First-principles data

Formula, Method, Remark, Result
(Al2O3)0.55(La2O3)0.29(Nb2O5)0.16 glass, r2SCAN+rVV10, a learned potential made the glass, harmonic cV at 500 K 0.597 J g⁻¹ K⁻¹; harmonic cV at 600 K 0.622 J g⁻¹ K⁻¹
Ge28Se20S52 glass, r2SCAN+rVV10, a learned potential made the glass, harmonic cV at 500 K 0.453 J g⁻¹ K⁻¹; harmonic cV at 600 K 0.459 J g⁻¹ K⁻¹
Hf0.64Al0.36O0.781N0.693 glass, r2SCAN+rVV10, a learned potential made the glass, harmonic cV at 100 K 0.119 J g⁻¹ K⁻¹; harmonic cV at 150 K 0.180 J g⁻¹ K⁻¹; harmonic cV at 200 K 0.231 J g⁻¹ K⁻¹; harmonic cV at 250 K 0.272 J g⁻¹ K⁻¹; harmonic cV at 300 K 0.303 J g⁻¹ K⁻¹; harmonic cV at 400 K 0.344 J g⁻¹ K⁻¹
(Al2O3)0.488(CaO)0.272(B2O3)0.112(SiO2)0.128 glass, r2SCAN+rVV10, a learned potential made the glass, harmonic cV at 500 K 0.996 J g⁻¹ K⁻¹; harmonic cV at 600 K 1.05 J g⁻¹ K⁻¹
(HfO2)0.78(Al2O3)0.22 glass, r2SCAN+rVV10, a learned potential made the glass, harmonic cV at 500 K 0.401 J g⁻¹ K⁻¹; harmonic cV at 600 K 0.416 J g⁻¹ K⁻¹
(SiO2)0.913(B2O3)0.087 glass, r2SCAN+rVV10, a learned potential made the glass, harmonic cV at 500 K 0.997 J g⁻¹ K⁻¹; harmonic cV at 600 K 1.07 J g⁻¹ K⁻¹
Ge31Si38Se31 glass, r2SCAN+rVV10, a learned potential made the glass, harmonic cV at 500 K 0.414 J g⁻¹ K⁻¹; harmonic cV at 600 K 0.419 J g⁻¹ K⁻¹
Ge24As12Te64 glass, r2SCAN+rVV10, a learned potential made the glass, harmonic cV at 500 K 0.228 J g⁻¹ K⁻¹; harmonic cV at 600 K 0.229 J g⁻¹ K⁻¹
(WO3)0.511(Nb2O5)0.22(Ta2O5)0.199(PbO)0.071 glass, r2SCAN+rVV10, a learned potential made the glass; the cells have voids, harmonic cV at 100 K 0.152 J g⁻¹ K⁻¹; harmonic cV at 150 K 0.217 J g⁻¹ K⁻¹; harmonic cV at 200 K 0.267 J g⁻¹ K⁻¹; harmonic cV at 250 K 0.305 J g⁻¹ K⁻¹; harmonic cV at 300 K 0.334 J g⁻¹ K⁻¹; harmonic cV at 400 K 0.373 J g⁻¹ K⁻¹
amorphous Zn60Si20W20 oxide, r2SCAN+rVV10, a learned potential made the glass, harmonic cV at 500 K 0.525 J g⁻¹ K⁻¹; harmonic cV at 600 K 0.546 J g⁻¹ K⁻¹
(SiO2)0.515(Y2O3)0.156(ZrO2)0.287(B2O3)0.042 glass, r2SCAN+rVV10, a learned potential made the glass, harmonic cV at 500 K 0.678 J g⁻¹ K⁻¹; harmonic cV at 600 K 0.712 J g⁻¹ K⁻¹
amorphous In45Sn40W15 oxide, r2SCAN+rVV10, a learned potential made the glass, harmonic cV at 100 K 0.156 J g⁻¹ K⁻¹; harmonic cV at 150 K 0.227 J g⁻¹ K⁻¹; harmonic cV at 200 K 0.282 J g⁻¹ K⁻¹; harmonic cV at 250 K 0.322 J g⁻¹ K⁻¹; harmonic cV at 300 K 0.352 J g⁻¹ K⁻¹; harmonic cV at 400 K 0.391 J g⁻¹ K⁻¹
amorphous Si49Al17B17Ca17 oxide, r2SCAN+rVV10, a learned potential made the glass, harmonic cV at 100 K 0.285 J g⁻¹ K⁻¹; harmonic cV at 150 K 0.439 J g⁻¹ K⁻¹; harmonic cV at 200 K 0.567 J g⁻¹ K⁻¹; harmonic cV at 250 K 0.672 J g⁻¹ K⁻¹; harmonic cV at 300 K 0.760 J g⁻¹ K⁻¹; harmonic cV at 400 K 0.893 J g⁻¹ K⁻¹
(La2O3)0.77(Lu2O3)0.23 glass, r2SCAN+rVV10, a learned potential made the glass, harmonic cV at 100 K 0.163 J g⁻¹ K⁻¹; harmonic cV at 150 K 0.226 J g⁻¹ K⁻¹; harmonic cV at 200 K 0.267 J g⁻¹ K⁻¹; harmonic cV at 250 K 0.294 J g⁻¹ K⁻¹; harmonic cV at 300 K 0.311 J g⁻¹ K⁻¹; harmonic cV at 400 K 0.332 J g⁻¹ K⁻¹
amorphous In53Al21Zn16Sn10 oxide, r2SCAN+rVV10, a learned potential made the glass, harmonic cV at 100 K 0.178 J g⁻¹ K⁻¹; harmonic cV at 150 K 0.263 J g⁻¹ K⁻¹; harmonic cV at 200 K 0.330 J g⁻¹ K⁻¹; harmonic cV at 250 K 0.380 J g⁻¹ K⁻¹; harmonic cV at 300 K 0.417 J g⁻¹ K⁻¹; harmonic cV at 400 K 0.464 J g⁻¹ K⁻¹
(In2O3)0.418(ZnO)0.582 glass, r2SCAN+rVV10, a learned potential made the glass, harmonic cV at 500 K 0.455 J g⁻¹ K⁻¹; harmonic cV at 600 K 0.467 J g⁻¹ K⁻¹